As2 P1 Ta2 (space group Cm, No. 8)
functional: AM05
density of states within about 0.2 eV of the Fermi energy: 0.573 states/eV per atom

Cu2 Pt3 (space group R-3m, No. 166)
functional: DFT (PBEsol)
density of states within about 0.2 eV of the Fermi energy: 0.826 states/eV per atom
Hill-averaged shear modulus GH: 85.25 GPa
E_VRH: 228.9 GPa
elastic constant C11: 412.5 GPa
elastic constant C12: 177.1 GPa
elastic constant C13: 162.5 GPa

Cu1 La2 O4 (space group I4/mmm, No. 139), lattice fixed to that of Gd2CuO4
functional: hybrid DFT (HSE06)
density of states within about 0.2 eV of the Fermi energy: 0.079 states/eV per atom

Fe3 Ni1 O6 (space group Cmmm, No. 65), -4.5% [001] uniaxial strain
functional: PBEsol+SOC
density of states within about 0.2 eV of the Fermi energy: 0.763 states/eV per atom
maximum site-projected spin moment: 2.997 Bohr magnetons
magnitude of the largest atomic orbital magnetic moment: 0.077 Bohr magnetons

Se3 Sn2 Zn1 (space group I4/mmm, No. 139)
functional: DFT (r2SCAN)
density of states within about 0.2 eV of the Fermi energy: 0.103 states/eV per atom

Cr2 Cu1 Pt3 (space group P4/mmm, No. 123)
functional: OFR2
density of states within about 0.2 eV of the Fermi energy: 0.708 states/eV per atom
spin polarization ratio near the Fermi energy: 17.52 %
maximum site-projected spin moment: 0.826 Bohr magnetons

Co2 Fe1 Ni4 Pt1 (space group Pmmm, No. 47)
functional: v2-sregTM
density of states within about 0.2 eV of the Fermi energy: 0.767 states/eV per atom
spin polarization ratio near the Fermi energy: -59.13 %
maximum site-projected spin moment: 2.818 Bohr magnetons

Ba6 Mg1 O2 Pb1 (space group Fm-3m, No. 225), -1% (001) biaxial strain
functional: hybrid DFT (HSE06)
density of states within about 0.2 eV of the Fermi energy: 0.815 states/eV per atom
strain energy: 0.691 meV atom⁻¹
mean in-plane stress (negative in compression): -0.426 GPa

Nb2NiBi (space group P21/m), +1% biaxial strain in the (010) plane
functional: r2SCAN+SOC
density of states within about 0.2 eV of the Fermi energy: 0.827 states/eV per atom
strain energy: 1.292 meV atom⁻¹
mean in-plane stress (negative in compression): 0.987 GPa

Co4 Ga3 Ge1 (space group R-3m, No. 166)
functional: DFT (PBEsol)
density of states within about 0.2 eV of the Fermi energy: 0.514 states/eV per atom
spin polarization ratio near the Fermi energy: 44.16 %
Hill-averaged shear modulus GH: 72.51 GPa
E_VRH: 193.5 GPa
elastic constant C11: 310.6 GPa
elastic constant C12: 149.2 GPa

As3 Sc2 Zr1 (space group I4/mmm, No. 139), lattice fixed to that of Sc2TiAs3
functional: DFT-LDA
density of states within about 0.2 eV of the Fermi energy: 0.290 states/eV per atom

TiSiP (space group P4/nmm)
functional: WC
density of states within about 0.2 eV of the Fermi energy: 0.358 states/eV per atom

Pu4As3P (space group Pm-3m), +1.5% biaxial strain in the (001) plane, other dimensions held
functional: DFT (r2SCAN)
remark: doubtful: the cells may be in different spin or electronic states, so their differences needn't come from the stated change
density of states within about 0.2 eV of the Fermi energy: 0.852 states/eV per atom
spin polarization ratio near the Fermi energy: 99.32 %
maximum site-projected spin moment: 4.770 Bohr magnetons
strain energy: -0.285 meV atom⁻¹

Al2 W1 (space group I4/mmm, No. 139)
functional: SCAN
density of states within about 0.2 eV of the Fermi energy: 0.730 states/eV per atom
avg. Fermi velocity vF: 3.994 10⁵ m/s

Ge1 In1 Mn1 (space group P4/nmm, No. 129)
functional: DFT-LDA
density of states within about 0.2 eV of the Fermi energy: 0.826 states/eV per atom
spin polarization ratio near the Fermi energy: -32.82 %
maximum site-projected spin moment: 1.862 Bohr magnetons

Ga3 La3 Ru2 (space group C2/m, No. 12)
functional: DFT (r2SCAN)
density of states within about 0.2 eV of the Fermi energy: 0.569 states/eV per atom

HfAuZn4 (space group P6/mmm), -1.6% uniaxial strain along [0001]
functional: DFT (PBEsol)
density of states within about 0.2 eV of the Fermi energy: 0.346 states/eV per atom
strain energy: 2.612 meV atom⁻¹
stress along the uniaxial loading direction (positive for tension): -2.842 GPa

Ag7 Ir1 (space group Fm-3m, No. 225)
functional: HLE17
density of states within about 0.2 eV of the Fermi energy: 0.295 states/eV per atom

ZnGaSnBi3 (space group Imm2), +4.5% shear strain between [001] and [100]
functional: HSEsol
density of states within about 0.2 eV of the Fermi energy: 0.084 states/eV per atom

Au3 Ge1 Mg4 (space group R-3m, No. 166)
functional: hybrid DFT (HSE06)
density of states within about 0.2 eV of the Fermi energy: 0.230 states/eV per atom

L12 Pt3Sn
functional: HISS
density of states within about 0.2 eV of the Fermi energy: 0.216 states/eV per atom
avg. Fermi velocity vF: 4.209 10⁵ m/s

O2 Sb1 Ti3 (space group P-3m1, No. 164), at 3 GPa
functional: DFT (PBEsol)
density of states within about 0.2 eV of the Fermi energy: 0.817 states/eV per atom

As3 Bi1 Ga5 N1 (space group R3m, No. 160)
functional: DFT (r2SCAN)
density of states within about 0.2 eV of the Fermi energy: 0.079 states/eV per atom

Ta5W2 (space group C2/m), -0.5% biaxial strain in the (001) plane
functional: hybrid DFT (HSE06)
density of states within about 0.2 eV of the Fermi energy: 0.703 states/eV per atom
strain energy: 1.055 meV atom⁻¹
mean in-plane stress (negative in compression): -1.992 GPa